crystal & system & method & E_surf [J m-2] \\
\hline
(0 1 0) marcasite-type RuAs2 surface & 6.2 Å thick film & PET-OMat-S (machine-learned potential) & 1.17 \\